Simulation summary

Compound & Space group & Case & Functional & Result \\
\hline
beta-gallium oxide & C2/m & Cl-for-O substitution neighboring a N-for-O substitution, charge +1, spin 1/2, on the O site with 3 Ga at a mean 1.91 Å and the O site with 3 Ga at a mean 1.87 Å, about C1 symmetry, nucleus: Ga with 4 O at 1.82 to 1.88 Å, 3.4 Å from the atom with the most spin & hybrid DFT (HSE06) & e²qQ/h for ⁶⁹Ga 18.2 MHz; quadrupole asymmetry parameter 0.72; net spin within the atom's Voronoi cell -0.001 electrons; atomic p spin population ρ_p (PAW sphere) -0.001 electrons \\
gallium nitride & - & Mn-for-Ga substitution neighboring a P-for-N substitution, charge +1, spin 3/2, about Cs symmetry, nucleus: Ga with 4 N at 1.93 to 1.95 Å, 3.29 Å from the atom with the most spin, mean of 2 alike & PBEsol on HSE06 geometries & e²qQ/h for ⁶⁹Ga 6.78 MHz; net spin within the atom's Voronoi cell 0.014 electrons \\